Simulation summary

With r²SCAN, we obtain for Zn4Fe5 (I4/mmm) a magnetization M of 1.44 μB/atom. With r²SCAN, we obtain for Sn4RhHg3Ag8Se16 (Cm) a highest magnetic moment on any atom of 1.49 μ_B, a volume magnetization μ0M of 0.00 T, an absolute value of the spin polarization at EF of 0.00 % and an E(lowest non-FM order) − E(FM) of -21 meV per magnetic atom. Calculations on the CuK5As2 (10-10) surface (P6_3/mmc) with r2SCAN+rVV10 yield a surface energy per unit area of 0.32 J/m². Calculations on the Tl9Ir4Nd11 (110) surface (Cmmm) with r²SCAN yield a surface energy per unit area of 0.84 J/m². Calculations on V2Li6O7 (P-1) with r2SCAN+rVV10 yield a highest magnetic moment on any atom of 0.71 μ_B, a volume magnetization μ0M of 0.00 T and an E(lowest non-FM order) − E(FM) of -25 meV per magnetic atom. With r²SCAN, we obtain for YZrGa (I4/mmm) a volume per atom of 23.8 Å³ per atom. Calculations on Zn_i in inverse spinel zinc orthostannate (Imma) with r²SCAN yield a relaxation volume Ω_rel of an interstitial zinc atom of 24.5 Å³ and a total magnetic moment of the cell with one extra Zn atom relative to the pristine cell of 0.00 μ_B. Calculations on Ca5Ga2N4 (Cmce) with PBEsol yield a bulk modulus K of 75 GPa. With r²SCAN, we obtain for the (211) surface of Sc2PdAg (Fm-3m) an electron work function of 3.39 eV. Calculations on potassium phosphide (P6_3/mmc) with r2SCAN+rVV10 yield a magnetization M of 0.00 μB/atom. With HSE06, we obtain for Cs2Ga3(As3O10)(AsO4)2 (C2/c) a calculated smallest valence-to-conduction band separation at the same k-point of 4.91 eV and a calculated Eg (with SOC) of 4.83 eV. With r2SCAN+rVV10, we obtain for scandium bromide (P6_3/mmc) a magnetization M of 0.00 μB/atom.